Simulation summary

[PBEsol] Mo self-diffusion along the coincidence interface of Mo(110) with Si-terminated 3C-SiC(111), matched at 6:5 surface cells, rotated by 19.5°, SiC strained by 2.3% and 0.2% (remark: the same calculation in r2SCAN missed its lab check; an idealized interface): vacancy formation energy E_v^f (Mo) = 1.20 eV, energy required to form a Mo self-interstitial = 2.11 eV